At the LDA level, TeAsI (P3m1, trigonal) shows an average electron effective mass of 0.29 m0. According to GGA-PBEsol, MnRu₄Si₃ (I4/mmm, tetragonal) (lattice fixed to that of MnRu₄Ge₃) has a transverse sound velocity v_t of the polycrystalline aggregate of 3.252 km s⁻¹ and a θ_D from the mean sound velocity of 456.5 K.